Computed values

| compound | case | method | remark | core-level Ga 2p binding-energy shift (relative to its element's mean in the defect-free film) [eV] |
|---|---|---|---|---|
| low-density a-InGaZnO4 (ρ = 5.24 g/cm³) | Ga atom (neighbours O at 1.80, 1.85, 1.87 and 1.99 Å; nearest metal Zn at 2.86 Å; 2.53 Å from the defect) at an O vacancy (charge +2; the missing O was bonded to 1 In, 1 Ga and 1 Zn; nearest metals In at 1.8 Å, Zn at 2.1 Å, Ga at 2.5 Å, Zn at 2.8 Å and Zn at 3.1 Å) | r²SCAN ΔSCF | not checked against measurements; a learned potential made the glass; includes a lasting rearrangement of the glass; without the cell's charged background, about 0.2 eV higher per unit of positive charge | 0.48 |